a-Si3N4 with an areal density of 4.3 per nm² for NH2 and 4.3 per nm² for NH, HCOOH adsorbed, in-plane cell area 1.16 nm², pressure of the gas 10 Pa
functional: transition-state theory on HSE06-D3(BJ)//r2SCAN+rVV10
remark: not checked against measurements; one patch of a glass that a learned potential made; the slab has a lower form
log₁₀ of the equilibrium fractional surface coverage of the undissociated molecule at 250 °C, reactions excluded: -3.6

methylated amorphous SiO2 (a model of SiOCH), with 2.8 Si-CH3 and 1.4 OH per nm², carrying the product of O-H* + Ru(C6H6)(chd) → O-Ru(C6H6)(chd·H)*, H2 adsorbed, simulation cell cross-section 1.45 nm²
functional: transition-state theory on HSE06-D3(BJ)//r2SCAN+rVV10
remark: not checked against measurements; one patch of a glass that a learned potential made; the slab may have a lower form
log10 of the rate constant for non-dissociative desorption in s⁻¹ at 150 °C: 12.9
log10 of the rate constant for non-dissociative desorption in s⁻¹ at 250 °C: 12.9
log10 of the rate constant for non-dissociative desorption in s⁻¹ at 350 °C: 12.9
log10 of the rate constant for non-dissociative desorption in s⁻¹ at 450 °C: 12.9

tetragonal (P42/nmc) HfO2 with Ti on 12.5% of the cation sites, clamped to the polar phase's (001) plane at +2% biaxial strain, in its own lowest orientation, one quasi-random Hf28Ti4O64 cell
functional: r2SCAN+rVV10
remark: not checked against measurements; the tetragonal cell is distorted, and is tetragonal only on average
pseudocubic lattice parameter, shortest axis: 4.994 Å
length of the middle pseudocubic axis: 5.077 Å
max(apc, bpc, cpc): 5.316 Å

HCOOH adsorbed on Si0.5Ge0.5(100)-(2×1), with one H on each dimer atom, coverage 0.82 per nm², intact
functional: r2SCAN+rVV10
remark: not checked against measurements; one random arrangement of the alloy; at best metastable, as a reacted form is lower in r2SCAN+rVV10
adsorption energy, negative when adsorption is favourable: -0.33 eV

Rh (Fm-3m), randomly placed Si atoms on Rh sites, 2.9 per 100 lattice sites
functional: DFT (PBEsol)
r.m.s. atomic displacement √⟨u²⟩ relative to the lattice sites: 0.03 Å
largest principal strain against the perfect crystal at equal volume (in any cell, uncertain by up to 2 points): 0.2 %

the aqueous reaction Br2 + InCl2(AsH2)(H2O) → AsH2Br + InBrCl2(H2O), undissociated molecules at 1 mol/L in pure water, no explicit solvent
functional: ωB97M-V/C-PCM//B3LYP-D4
remark: checked against only a few measurements
reaction free energy at 25 °C: -179.5 kJ mol⁻¹

C at the Rh/SiO2 coincidence phase boundary, (111) plane of Rh against the O-terminated (0001) plane of α-quartz SiO2, most favourable interstitial site, a single solute atom per 0.81 nm², 13:4 in-plane cell ratio, misoriented by 13.9°, SiO2 strained -1.5%/-1.5%
functional: DFT (r2SCAN)
remark: not checked against measurements; an idealized interface, with no sites tried inside the SiO2
solute trapping energy relative to an interstitial site in bulk Rh, negative if trapped: -0.79 eV

Heusler Ni2VAl
functional: LAK
remark: not checked against measurements; the lattice has imaginary phonons at 295 K in one or more functionals
product of bulk resistivity and electron mean free path, ρ₀λ, for constant mean free path: 11.1 ×10⁻¹⁶ Ω m²

an isolated pair of neutral Cl and Sb atoms, lowest electronic state found, spin-unrestricted
functional: scalar-relativistic r2SCAN
twice the total spin projection (2S_z) at 0.25 Å: 0.00
twice the total spin projection (2S_z) at 0.3 Å: 0.00
twice the total spin projection (2S_z) at 0.35 Å: 0.00
twice the total spin projection (2S_z) at 0.4 Å: 0.00
twice the total spin projection (2S_z) at 0.45 Å: 2
twice the total spin projection (2S_z) at 0.5 Å: 4

4H-SiC(0001) slab with one H atom bonded to each top-layer Si atom, Si atom (in C3H9Si; bonded to 3 C, and to Si of the surface) of the adsorbed product of the step Si-H* + SiMe3(NMe2) → Si-SiMe3* + HNMe2, surface coverage 1.02 nm⁻²
functional: PBEsol ΔSCF on r2SCAN+rVV10 geometries
remark: not checked against measurements; the product may have lower forms
Si 2p3/2 CLS (reference: Si bonded to N and 3 C in SiMe3(NMe2) vapor): -0.94 eV

transition state of the gas-phase ligand exchange Ru(EtCp)(dmpd) + AlH3 → RuH(EtCp) + AlH2(dmpd), singlet path, step 1 of 2; dmpd: 2,4-dimethylpentadienyl
functional: ωB97X-D3(BJ)
scissile Ru–C bond distance: 2.15 Å
Ru-C Mayer bond order (bond broken by the reaction): 2.40
scissile Al–H bond distance: 1.62 Å
Al-H Mayer bond order (bond broken by the reaction): 0.76
r(Ru–H) for the bond made in the reaction: 2.41 Å
Mayer bond index of the Ru-H bond that the reaction creates: 0.15

one Cs atom on free-standing pristine graphene
functional: HSE06+rVV10 on r2SCAN+rVV10 geometries
remark: not checked against measurements
out-of-plane migration barrier through the layer from the landing site: 19.92 eV

(22-43) twin boundary in WC-type WC
functional: LAK + Landauer transport
remark: the same calculation in r2SCAN missed its lab check on pure metals' clean boundaries
resistance–area product (RA): 10.2 fΩ m²
1 − T̄ (T̄ = mean electron transmission probability): 68.2 %
areal Landauer conductance: 0.06689 ×10¹⁵ S/m²

gaseous TaH2Cl, name: chlorodihydridotantalum
functional: CCSD(T)//ωB97X-D3(BJ)
remark: not checked against measurements; a ground state's spin is unsure
AEA: 1.04 eV
E(neutral) − E(anion) at the anion's equilibrium geometry: 1.29 eV

silicon (100) surface, 2×1 dimer reconstruction, with one hydrogen atom on each dimer atom, reaction Si-H* + MoO2Br2 → Si-(MoO2Br2·H)*, in-plane cell area 1.18 nm², pressure of the gas 10 Pa
functional: transition-state theory on rev-vdW-DF2//r2SCAN+rVV10
remark: this method missed its lab check on sticking probabilities; the product can fall back, so it assumes a further step that takes 1 s; with estimated vibrations
log10(r_net / s⁻¹) per site at 150 °C, competing reactions neglected: -7.8
log10(r_net / s⁻¹) per site at 250 °C, competing reactions neglected: -9.0
log10(r_net / s⁻¹) per site at 350 °C, competing reactions neglected: -9.7
log10(r_net / s⁻¹) per site at 450 °C, competing reactions neglected: -10.3

elementary step SiH2Cl* → SiHCl* + H* on the Si-terminated (210) surface of TiSi (cell with b < c < a)
functional: RPBE//rev-vdW-DF2
activation energy (Ea) relative to the adsorbed reactant state: 0.32 eV

threefold-coordinated N with a dangling bond (bonded to three Al) near the Al2O3/Al0.25Ga0.75N(0001) interface, 1.1 Å into the Al0.25Ga0.75N from interface 2, the N face, (000-1), of Al0.25Ga0.75N against Al2O3, total charge 0, reaction: N• + H2 → N-H + H
functional: LC-ωPBE
remark: one path at one site in one model; the H2 is bound to the site; the released atom ends up bonded, not free; a doubtful saddle; no saddle lies above both ends; not checked against measurements
transition-state energy, ETS, with the bare neutral dangling bond and H2 in the gas phase as the energy zero: 0.72 eV

tetragonal rutile tin dioxide, substitutional Mg impurity at the Sn site (MgSn), charge 0, spin 1, about C2v symmetry, nucleus: Sn with 6 O at 2.05 to 2.08 Å, 4.82 Å from the atom with the most spin, mean of 4 alike
functional: PBEsol on HSE06 geometries
remark: not a gapped ground state in this method
Voronoi atomic spin population ρ: -0.001 electrons

gas-phase ion-pair dissociation e⁻ + MoF5(OH) → MoF4(OH)⁺ + F⁻ + e⁻
functional: PBE0-D3(BJ)//ωB97X-D3(BJ)
remark: not checked against measurements; a structure keeps a stray imaginary mode
thermodynamic energy threshold E_thr at 0 K: 9.68 eV

gas-phase reaction AlEt3(NHMe2) → AlEt3 + HNMe2
functional: a collision-limit estimate on PBE0-D3(BJ)
remark: not checked against measurements
log10 of an upper bound on the high-pressure rate constant in s⁻¹ at 200 °C: 6.4
log10 of an upper bound on the high-pressure rate constant in s⁻¹ at 300 °C: 8.5
log10 of an upper bound on the high-pressure rate constant in s⁻¹ at 400 °C: 10.0

hydroxylated α-Al2O3(0001), with 15.3 bridging OH per nm², C atom (bonded to 3 H and C; one of 4 alike) of intact adsorbed Hf(OEt)4, coverage 0.73 per nm²
functional: PBEsol ΔSCF on r2SCAN+rVV10 geometries
remark: its lab check passed, but had no case like this
carbon 1s ionisation energy referred to the adsorbate-free surface's vacuum level after calibration against a single measured line: 289.53 eV

clean W(110), Mo atom (in ClMoO2; bonded to 2 O and Cl, and to 2 W of the surface) of reacted MoO2Cl2 (split into ClMoO2 (on W) and Cl (on W)), surface coverage 0.88 nm⁻²
functional: PBEsol ΔSCF on r2SCAN+rVV10 geometries
remark: not checked against measurements; other products may be lower; less sure for a transition metal in a compound
Mo 3d5/2 CLS (reference: Mo bonded to 2 O and 2 Cl in MoO2Cl2 gas, adsorbate-free surface WF added): -5.79 eV

an O vacancy with added N near the interface of amorphous HfO2 on amorphous In3GaZn2O8, 0.5 Å into the amorphous In3GaZn2O8 from interface 1
functional: HISS
remark: one site in one model; not checked against measurements
binding energy with respect to atomic N (positive = exothermic binding), q = +1 → +1: 3.77 eV
binding energy with respect to atomic N (positive = exothermic binding), q = 0 → 0: 3.74 eV

a-InGaZnO (In:Ga:Zn = 2:2:1), O atom (bonded to 1 In, 1 Ga and 2 Zn at 1.96 to 2.14 Å), defect-free, melt-quenched sample 5
functional: r2SCAN with semicore states
remark: such values missed their lab check; a learned potential made the glass
C_Q(¹⁷O): 3.16 MHz

pair of neutral B and Ta atoms in vacuum, zero of energy at infinitely separated atoms, lowest electronic state obtained
functional: scalar-relativistic PBE0
remark: not checked against measurements; lacks spin-orbit coupling, which matters here
pair interaction energy at an interatomic distance of 1.3 Å: 6.975 eV
pair interaction energy at an interatomic distance of 1.4 Å: 2.862 eV
pair interaction energy at an interatomic distance of 1.5 Å: 0.385 eV
pair interaction energy at an interatomic distance of 1.6 Å: -1.298 eV
pair interaction energy at an interatomic distance of 1.8 Å: -2.681 eV

gaseous SnMe2(NH2)2, name: diamidodimethyltin
functional: ωB97X-D3(BJ)
ZPE correction: 3.334 eV

SiH2Cl2/O-terminated TiN(111), the O filling every site of the would-be next N layer, molecular adsorbate, areal density 1.08 nm⁻²
functional: r2SCAN+rVV10
remark: an idealized termination
shortest nonbonded Cl···Ti distance between adsorbate Cl and surface Ti: 3.89 Å
maximum change in Si–Cl bond length upon adsorption: 0.002 Å
maximum change in Si–H bond length upon adsorption: 0.000 Å

interstitial O in amorphous In-Ga-Zn-O with an In:Ga:Zn atomic ratio of 3:1:1, site relaxing to a peroxide at q = 0, d(O–Ga) = 2.08 Å and d(O–In) = 2.11 Å on the first O, d(O–In) = 2.18, 2.24, 2.43 Å on the second
functional: HSE06 (relaxed in HSE06)
remark: a learned potential made the glass; not checked against measurements, and a related check on crystals missed; one site in one model; a lower form of another sort isn't counted
acceptor level (0/-) below Ec: 0.72 eV
double acceptor level (-/2-) below Ec: 1.20 eV
acceptor level (0/-) above Ev: 1.67 eV
double acceptor level (-/2-) above Ev: 1.19 eV

OH-terminated amorphous InGaZnO4 (6.9 OH nm⁻²), reaction O-H* + Ru(tmm)(CO)3 → O-Ru(CO)3(tmm·H)* (Ru(tmm)(CO)3 = tricarbonyl(trimethylenemethane)ruthenium) at a full inhibitor layer of (dimethylamino)trimethylsilane (bound by SiMe3(NMe2) + H* → SiC3H9* + C2H7N; 3.4 per nm²), less one molecule per cell,, in-plane cell area 1.16 nm², pressure of the gas 10 Pa
functional: transition-state theory on r2SCAN+rVV10
remark: not checked against measurements; from a constrained structure, not a true saddle; one patch of a glass that a learned potential made; the slab has a lower form; the true top may be higher; with estimated vibrations
log10 of the prefactor of the reaction from the adsorbed state in s⁻¹ at 250 °C: 12.9
common logarithm of the forward reaction rate coefficient (per second, from the adsorbed state) at 250 °C: -4.8

the gas-phase ligand exchange WH2Cp2 + Al(CH3)2Cl → WHCp2Cl + AlH(CH3)2
functional: ωB97X-D3(BJ)
d(W-H) for the reacting bond of reactant 1: 1.70 Å
MBO of the reacting W–H bond in reactant 1: 0.90
Hirshfeld charge of W in the first reactant: 0.17 e
d(Al–Cl) of the reacting bond in the second reactant: 2.11 Å
Al-Cl Mayer BO (reacting bond, reactant 2): 1.14
charge on the aluminum centre in the second reactant by Hirshfeld partitioning: 0.58 e

tetragonal (P42/nmc) ZrO2 with Pb on 6.25% of the cation sites and compensating vacancies on 3.12% of the O sites, stress-free, one quasi-random Zr30Pb2O62 cell
functional: r2SCAN+rVV10
remark: not checked against measurements
ε∞ (mean): 5.19

clean Ru(0001), F atom (in F5Mo; bonded to Mo) of the adsorbed product of the step MoF6 → MoF5* + F*, surface coverage 0.99 nm⁻²
functional: r2SCAN+rVV10
remark: the product may have lower forms
d_F-Mo: 1.84 Å
vertical position with respect to the top non-H surface atom prior to adsorption: 3.4 Å